DFT results

BiAgBaS3 [P2_1/m], neutral Ba on the Bi site (Ba_Bi), 24-atom supercell / r2SCAN+D3(BJ)-ATM (remark: doubtful) / net μ$_{spin}$ per cell: 0.317 Bohr magnetons / largest on-site spin moment: 0.055 Bohr magnetons
V3Mn4Si [R-3m], Pb substituting for Si, 1 in 4 / SevenNet-l3i5 (machine-learned potential) / substitution energy: 3.7 eV
TaPtNiCu [I$\bar{4}$m2, #119], (100) surface plane, d$_{slab}$ = 3.8 Å / r2SCAN / E$_{surf}$: 2.4 J/m^2
TaCaNO2 [I4/mcm], (100) surface plane, 8.1 Å thick film / PBEsol / ionization energy: 5.0 eV